Relaxed structures from a DFT study of Mn on In's site at the In core of the Lomer edge dislocation in InP (F-43m)

They can include metastable forms and reference structures, such as a clean host or a free molecule. Learned potentials proposed many of the starting structures, and made any amorphous part.

The defect in the dipole's cell (In279MnP280, charge +1, net moment 5 μB), relaxed in r2SCAN:
560
Lattice="20.6708 -20.9767 -2.0937 20.6722 20.9767 2.0832 0 0 16.707" pbc="T T T"
In 20.701 -18.764 -0.004
P 22.854 -17.259 -0.005
P 18.725 -17.212 -0.004
In 21.264 -12.777 -0.005
In 25.402 -12.818 -0.013
In 17.213 -12.655 -0.002
In 13.132 -12.455 -0.001
P 27.556 -11.357 -0.008
P 23.351 -11.271 -0.007
P 19.282 -11.203 -0.004
P 11.021 -11.102 0
P 15.234 -11.107 0.001
In 8.937 -6.938 0.008
In 13.1 -6.941 0.006
In 17.197 -6.838 -0.002
In 21.206 -6.747 -0.004
In 25.36 -6.743 -0.006
In 29.583 -6.658 -0.006
In 33.803 -6.655 -0.007
P 11.02 -5.567 0.021
P 6.932 -5.439 0.015
P 15.107 -5.441 0.011
P 19.127 -5.229 -0.001
P 23.239 -5.229 -0.004
P 27.415 -5.18 -0.005
P 35.969 -5.178 -0.007
P 31.692 -5.065 -0.006
In 9.615 -1.123 0.041
In 1.569 -0.76 0.004
In 5.74 -0.813 0.023
In 16.321 -0.829 0.01
In 20.481 -0.765 0
In 24.689 -0.738 -0.004
In 28.969 -0.652 -0.006
In 34.418 -0.65 -0.007
In 38.699 -0.736 -0.008
In 12.354 -1.14 0.061
In 8.468 1.981 2.049
P 20.225 -20.209 2.085
In 23.122 -15.786 2.082
In 19.003 -15.748 2.085
P 21.108 -14.251 2.084
P 25.279 -14.316 2.083
P 17.118 -14.086 2.086
In 19.299 -9.758 2.085
In 23.368 -9.769 2.082
In 27.55 -9.807 2.08
In 11.02 -9.701 2.089
In 15.224 -9.705 2.088
P 8.918 -8.335 2.095
P 13.124 -8.337 2.093
P 17.271 -8.255 2.087
P 25.453 -8.262 2.083
P 21.317 -8.225 2.084
P 29.62 -8.212 2.082
In 11.015 -4.119 2.085
In 7.049 -4.002 2.096
In 14.983 -4.003 2.09
In 18.903 -3.764 2.086
In 23.02 -3.743 2.085
In 27.264 -3.667 2.083
In 36.122 -3.665 2.081
In 31.693 -3.515 2.082
P 9.067 -2.573 2.075
P 12.965 -2.571 2.082
P 5.241 -2.275 2.089
P 16.792 -2.274 2.086
P 20.884 -2.221 2.085
P 25.048 -2.209 2.084
P 38.336 -2.208 2.08
P 29.364 -2.119 2.083
P 34.02 -2.118 2.081
In 13.522 2.031 2.092
In 4.206 2.184 2.086
In 17.831 2.19 2.088
In 22.013 2.214 2.085
In 26.104 2.248 2.084
In 37.282 2.248 2.08
In 29.917 2.755 2.082
In 33.469 2.756 2.082
P 11.015 3.203 2.078
P 6.45 3.61 2.083
P 15.582 3.613 2.085
P 19.856 3.719 2.085
P 23.987 3.765 2.084
P 27.81 4.069 2.083
P 35.576 4.069 2.081
P 31.692 4.47 2.082
In 8.944 7.996 2.076
In 13.102 8.013 2.086
In 17.318 8.174 2.085
In 21.454 8.204 2.085
In 25.504 8.324 2.084
In 29.583 8.522 2.083
P 11.02 9.601 2.086
P 15.163 9.63 2.087
P 19.368 9.713 2.085
P 23.434 9.776 2.083
P 27.481 9.871 2.087
In 25.516 14.142 2.086
In 17.356 14.24 2.087
In 21.509 14.235 2.086
P 23.586 15.75 2.086
P 19.476 15.751 2.086
In 20.7 -18.765 4.172
P 22.855 -17.259 4.173
P 18.726 -17.212 4.173
In 21.263 -12.777 4.173
In 25.398 -12.811 4.173
In 17.212 -12.654 4.174
In 13.132 -12.455 4.175
P 27.554 -11.354 4.171
P 23.348 -11.268 4.173
P 19.282 -11.203 4.174
P 11.021 -11.104 4.175
P 15.234 -11.107 4.174
In 8.945 -6.919 4.174
In 13.093 -6.919 4.171
In 17.19 -6.83 4.172
In 21.206 -6.747 4.172
In 25.36 -6.744 4.172
In 29.582 -6.658 4.171
In 33.802 -6.656 4.17
P 11.02 -5.539 4.166
P 6.931 -5.434 4.175
P 15.108 -5.431 4.17
P 19.128 -5.23 4.172
P 23.239 -5.229 4.172
P 27.415 -5.18 4.171
P 35.968 -5.178 4.17
P 31.691 -5.064 4.17
In 9.642 -1.219 4.166
In 12.383 -1.213 4.171
In 1.561 -0.766 4.178
In 5.712 -0.842 4.176
In 16.32 -0.834 4.172
In 20.479 -0.766 4.173
In 24.688 -0.738 4.172
In 28.968 -0.651 4.171
In 34.417 -0.651 4.17
In 38.697 -0.737 4.168
P 7.926 0.616 4.171
P 14.105 0.621 4.17
P 3.744 0.739 4.177
P 18.293 0.74 4.173
P 22.486 0.767 4.173
P 26.701 0.826 4.172
P 36.683 0.827 4.169
P 30.576 1.373 4.17
P 32.809 1.374 4.17
In 11.018 4.802 4.161
In 6.652 5.1 4.168
In 15.387 5.111 4.171
In 19.592 5.195 4.173
In 23.711 5.23 4.173
In 27.695 5.502 4.171
In 35.691 5.502 4.169
In 31.693 5.822 4.17
P 8.919 6.438 4.173
P 13.121 6.443 4.173
P 17.435 6.665 4.174
P 21.606 6.727 4.173
P 25.597 6.892 4.172
P 29.588 7.132 4.171
P 33.798 7.131 4.17
In 11.021 11.164 4.173
In 15.166 11.179 4.175
In 19.348 11.215 4.174
In 23.415 11.221 4.173
In 27.49 11.274 4.174
P 17.263 12.72 4.175
P 25.443 12.722 4.173
P 13.091 12.767 4.175
P 21.399 12.756 4.173
In 19.695 17.238 4.174
In 23.808 17.214 4.175
P 21.828 18.758 4.172
In 13.532 2.026 6.248
P 20.224 -20.208 6.262
In 23.122 -15.784 6.262
In 19.004 -15.748 6.262
P 21.108 -14.25 6.262
P 25.282 -14.319 6.263
P 17.118 -14.086 6.262
In 19.298 -9.758 6.262
In 23.367 -9.768 6.262
In 27.55 -9.807 6.262
In 11.021 -9.7 6.261
In 15.223 -9.702 6.259
P 8.919 -8.333 6.256
P 13.123 -8.333 6.253
P 17.27 -8.254 6.259
P 25.453 -8.262 6.261
P 21.316 -8.224 6.261
P 29.62 -8.211 6.26
In 11.019 -4.13 6.251
In 7.046 -4.013 6.258
In 14.989 -4.009 6.253
In 18.906 -3.767 6.259
In 23.021 -3.743 6.26
In 27.264 -3.668 6.26
In 36.121 -3.666 6.258
In 31.693 -3.515 6.259
P 9.068 -2.587 6.252
P 12.969 -2.582 6.254
P 5.241 -2.281 6.263
P 16.794 -2.277 6.257
P 20.884 -2.221 6.261
P 25.048 -2.209 6.26
P 38.335 -2.208 6.257
P 29.364 -2.119 6.259
P 34.02 -2.118 6.258
In 8.497 2.02 6.25
In 4.206 2.183 6.263
In 17.832 2.189 6.258
In 22.012 2.214 6.26
In 26.103 2.248 6.26
In 37.282 2.248 6.257
In 29.917 2.755 6.259
In 33.469 2.756 6.258
P 11.019 3.211 6.261
P 6.453 3.614 6.265
P 15.583 3.615 6.262
P 19.856 3.719 6.262
P 23.987 3.765 6.261
P 27.81 4.069 6.26
P 35.576 4.069 6.258
P 31.692 4.469 6.259
In 8.944 8.004 6.262
In 13.097 8.009 6.261
In 17.315 8.172 6.263
In 21.452 8.203 6.261
In 25.503 8.324 6.26
In 29.582 8.522 6.259
P 11.02 9.603 6.264
P 15.159 9.627 6.263
P 19.366 9.712 6.263
P 23.432 9.775 6.261
P 27.481 9.871 6.26
In 25.521 14.146 6.26
In 17.355 14.24 6.263
In 21.507 14.233 6.262
P 23.583 15.747 6.261
P 19.475 15.751 6.262
In 17.212 -12.654 8.35
P 11.021 -11.101 8.35
P 15.234 -11.106 8.346
In 8.94 -6.939 8.345
In 13.099 -6.939 8.343
In 17.197 -6.839 8.349
In 21.207 -6.747 8.349
In 25.36 -6.743 8.349
In 29.583 -6.658 8.348
In 33.803 -6.656 8.347
P 11.02 -5.562 8.328
P 6.933 -5.44 8.344
P 15.108 -5.441 8.337
P 19.127 -5.23 8.348
P 23.239 -5.229 8.349
P 27.415 -5.18 8.348
P 35.969 -5.178 8.346
P 31.692 -5.064 8.347
In 9.646 -1.171 8.284
In 12.379 -1.163 8.283
In 5.7 -0.846 8.346
In 16.333 -0.839 8.338
In 20.483 -0.766 8.347
In 24.689 -0.738 8.348
In 28.968 -0.652 8.348
In 34.417 -0.651 8.346
In 38.696 -0.737 8.345
P 7.909 0.625 8.348
P 14.122 0.631 8.344
P 18.295 0.743 8.349
P 22.487 0.769 8.349
P 26.701 0.826 8.349
P 36.683 0.827 8.346
P 30.576 1.373 8.347
P 32.809 1.374 8.347
In 19.591 5.197 8.349
In 23.711 5.231 8.349
In 27.695 5.502 8.348
In 35.691 5.502 8.346
In 31.693 5.822 8.347
P 25.596 6.892 8.348
P 29.588 7.131 8.348
P 33.798 7.131 8.346
In 23.416 11.222 8.349
In 27.491 11.275 8.346
P 25.444 12.724 8.348
In 23.804 17.209 8.348
P 21.827 18.756 8.35
In 20.702 -18.763 8.35
P 22.857 -17.257 8.351
P 18.727 -17.212 8.351
In 21.264 -12.777 8.352
In 25.402 -12.816 8.356
In 13.132 -12.454 8.351
P 27.557 -11.357 8.351
P 23.351 -11.27 8.351
P 19.282 -11.202 8.351
In 1.558 -0.766 8.354
P 3.742 0.741 8.355
In 11.018 4.809 8.351
In 6.656 5.097 8.361
In 15.383 5.107 8.353
P 8.918 6.44 8.355
P 13.12 6.444 8.353
P 17.431 6.662 8.353
P 21.606 6.728 8.35
In 11.02 11.164 8.354
In 15.166 11.179 8.351
In 19.349 11.215 8.351
P 17.263 12.72 8.351
P 13.091 12.767 8.352
P 21.399 12.755 8.35
In 19.693 17.236 8.35
P 12.93 -2.633 10.342
P 20.223 -20.206 10.44
In 23.129 -15.786 10.445
In 19.005 -15.747 10.44
P 21.112 -14.253 10.439
P 25.292 -14.329 10.441
P 17.119 -14.085 10.439
In 19.299 -9.758 10.44
In 23.367 -9.768 10.438
In 27.55 -9.807 10.439
In 11.021 -9.706 10.44
In 15.228 -9.711 10.435
P 8.916 -8.339 10.434
P 13.127 -8.341 10.431
P 17.269 -8.253 10.44
P 25.453 -8.262 10.437
P 21.315 -8.223 10.438
P 29.621 -8.211 10.436
In 11.018 -4.235 10.449
In 7.026 -4.032 10.429
In 15.016 -4.04 10.424
In 18.907 -3.771 10.436
In 23.02 -3.745 10.437
In 27.264 -3.668 10.436
In 36.123 -3.666 10.435
In 31.694 -3.515 10.436
P 9.115 -2.628 10.351
P 5.251 -2.272 10.447
P 16.787 -2.274 10.435
P 20.882 -2.221 10.436
P 25.047 -2.209 10.437
P 38.338 -2.208 10.434
P 29.364 -2.119 10.436
P 34.021 -2.119 10.435
In 13.498 2.032 10.409
In 4.212 2.191 10.439
In 17.825 2.197 10.426
In 22.011 2.214 10.436
In 26.103 2.248 10.437
In 37.283 2.248 10.434
In 29.917 2.755 10.436
In 33.469 2.756 10.435
P 11.013 3.214 10.445
P 15.567 3.607 10.445
P 19.853 3.721 10.438
P 23.986 3.765 10.438
P 27.81 4.069 10.436
P 35.576 4.069 10.435
P 31.692 4.469 10.435
In 13.1 8.014 10.441
In 17.317 8.174 10.439
In 21.453 8.204 10.439
In 25.504 8.325 10.436
In 29.583 8.523 10.435
P 11.019 9.602 10.442
P 15.162 9.63 10.439
P 19.368 9.713 10.439
P 23.434 9.776 10.438
P 27.482 9.872 10.433
In 25.517 14.14 10.437
In 17.356 14.239 10.439
In 21.508 14.233 10.439
P 23.585 15.747 10.438
P 19.476 15.751 10.439
In 8.491 1.984 10.454
P 6.464 3.606 10.453
In 8.946 7.997 10.454
In 20.709 -18.762 12.53
P 22.867 -17.266 12.528
P 18.73 -17.213 12.527
In 21.264 -12.778 12.527
In 25.399 -12.816 12.526
In 17.212 -12.654 12.527
In 13.133 -12.456 12.528
P 27.557 -11.358 12.525
P 23.35 -11.269 12.526
P 19.282 -11.204 12.527
P 11.022 -11.103 12.529
P 15.234 -11.105 12.527
In 8.918 -6.959 12.531
In 13.121 -6.964 12.528
In 17.195 -6.833 12.528
In 21.206 -6.747 12.527
In 25.36 -6.743 12.525
In 29.583 -6.658 12.525
In 33.804 -6.655 12.524
P 11.023 -5.609 12.528
P 6.939 -5.425 12.533
P 15.102 -5.429 12.529
P 19.126 -5.227 12.528
P 23.237 -5.228 12.526
P 27.415 -5.18 12.525
P 35.97 -5.178 12.523
P 31.692 -5.064 12.524
In 9.048 -1.478 12.532
In 12.96 -1.515 12.534
In 1.554 -0.766 12.534
In 5.661 -0.812 12.537
In 16.399 -0.828 12.53
In 20.497 -0.771 12.527
In 24.692 -0.738 12.526
In 28.97 -0.652 12.525
In 34.418 -0.651 12.523
In 38.697 -0.736 12.523
P 14.101 0.669 12.541
P 3.722 0.771 12.542
P 18.322 0.77 12.528
P 22.492 0.772 12.526
P 26.702 0.827 12.526
P 36.684 0.827 12.523
P 30.577 1.374 12.524
P 32.809 1.375 12.524
In 15.386 5.114 12.531
In 19.593 5.196 12.527
In 23.713 5.231 12.526
In 27.697 5.503 12.524
In 35.692 5.502 12.523
In 31.694 5.822 12.524
P 8.925 6.425 12.536
P 13.128 6.451 12.527
P 17.436 6.664 12.527
P 21.607 6.727 12.527
P 25.598 6.893 12.525
P 29.589 7.133 12.524
P 33.799 7.132 12.522
In 11.022 11.164 12.531
In 15.167 11.18 12.528
In 19.35 11.216 12.528
In 23.417 11.222 12.527
In 27.487 11.269 12.522
P 17.264 12.72 12.528
P 25.446 12.725 12.528
P 13.093 12.768 12.529
P 21.401 12.757 12.528
In 19.696 17.236 12.527
In 23.808 17.209 12.526
P 21.832 18.757 12.527
P 7.916 0.699 12.625
In 11.039 4.796 12.566
In 6.66 5.066 12.579
P 20.226 -20.209 14.615
In 23.127 -15.785 14.611
In 19.005 -15.748 14.615
P 21.111 -14.252 14.615
P 25.292 -14.33 14.609
P 17.118 -14.085 14.616
In 19.299 -9.758 14.615
In 23.367 -9.768 14.613
In 27.55 -9.807 14.611
In 11.02 -9.706 14.618
In 15.228 -9.711 14.619
P 8.916 -8.34 14.626
P 13.127 -8.342 14.624
P 17.269 -8.254 14.615
P 25.453 -8.262 14.613
P 21.315 -8.223 14.615
P 29.621 -8.211 14.613
In 11.016 -4.237 14.61
In 7.02 -4.028 14.638
In 15.012 -4.037 14.634
In 18.905 -3.769 14.619
In 23.019 -3.744 14.615
In 27.263 -3.668 14.613
In 36.124 -3.665 14.612
In 31.694 -3.515 14.612
P 5.253 -2.261 14.633
P 16.785 -2.272 14.624
P 20.881 -2.221 14.618
P 25.046 -2.209 14.615
P 38.339 -2.208 14.611
P 29.364 -2.12 14.613
P 34.021 -2.119 14.612
In 4.254 2.214 14.637
In 17.83 2.2 14.63
In 22.014 2.215 14.617
In 26.105 2.248 14.614
In 37.285 2.248 14.611
In 29.918 2.755 14.612
In 33.47 2.756 14.612
P 11.021 3.185 14.624
P 6.545 3.515 14.617
P 15.581 3.608 14.613
P 19.859 3.721 14.616
P 23.989 3.766 14.615
P 27.811 4.069 14.613
P 35.577 4.069 14.611
P 31.694 4.47 14.612
In 8.948 7.995 14.62
In 13.103 8.013 14.619
In 17.319 8.174 14.616
In 21.454 8.203 14.615
In 25.505 8.324 14.614
In 29.582 8.521 14.613
P 11.021 9.602 14.618
P 15.164 9.631 14.617
P 19.369 9.713 14.616
P 23.435 9.775 14.615
P 27.482 9.873 14.614
In 25.52 14.148 14.614
In 17.358 14.24 14.617
In 21.511 14.235 14.617
P 19.478 15.752 14.617
P 23.589 15.753 14.619
P 9.112 -2.636 14.708
P 12.925 -2.632 14.724
Mn 8.561 2.032 14.651
In 13.478 2.08 14.658
P 7.892 0.68 16.617
P 14.116 0.64 16.702
P 3.748 0.741 16.703
P 18.294 0.742 16.705
P 22.487 0.768 16.704
P 26.701 0.826 16.703
P 36.684 0.827 16.699
P 30.576 1.374 16.701
P 32.809 1.374 16.7
In 11.038 4.795 16.684
In 6.659 5.061 16.663
In 15.389 5.11 16.703
In 19.595 5.197 16.705
In 23.714 5.231 16.703
In 27.697 5.503 16.702
In 35.692 5.502 16.7
In 31.694 5.822 16.701
P 8.923 6.424 16.702
P 13.13 6.449 16.708
P 17.437 6.664 16.704
P 21.609 6.728 16.704
P 25.599 6.893 16.702
P 29.589 7.132 16.702
P 33.799 7.132 16.7
In 11.022 11.164 16.706
In 15.167 11.18 16.705
In 19.35 11.215 16.704
In 23.418 11.223 16.702
In 27.487 11.269 16.705
P 17.265 12.72 16.705
P 25.446 12.726 16.701
P 13.093 12.768 16.706
P 21.401 12.757 16.704
In 19.698 17.237 16.705
In 23.815 17.217 16.708
P 21.833 18.758 16.707
